Simulation summary

We ran r2SCAN + SOC on AgInP2Se6 (P-31c) (remark: The undoped crystal's own electrons and holes change the coefficient by 10 μV/K or more up to 10¹⁹ per cm³ at 900 K, and the second set's often at heavier doping and lower temperature too. Those values hang on the gap, and on giving electrons and holes the same relaxation time. r2SCAN usually makes a gap too narrow. HSE06 gives these bands a gap of 1.42 eV) and found that its undoped electrical conductivity over relaxation time along the a axis at 600 K is 0.0012 ×10¹⁸ per Ω m s, its undoped electrical conductivity over relaxation time along the a axis at 900 K is 0.044 ×10¹⁸ per Ω m s, its σc/τ (undoped, 600 K) is 0.00071 ×10¹⁸ per Ω m s and its σc/τ (undoped, 900 K) is 0.026 ×10¹⁸ per Ω m s.